DFT results

O-site C with added H close to the a-SiO2/a-InGaZnO4 interface (at a depth of 2.2 Å in amorphous InGaZnO4 from interface 2) was studied in TASK (remark: one site in one model; one charge is only metastable; the glass itself may hold the carrier; includes a wider rearrangement of the stack; an unsure charge correction; the same calculation in HSE06 missed its lab check), where its +3/+2 CTL referenced to the VBM of amorphous InGaZnO4 equals 2.54 eV.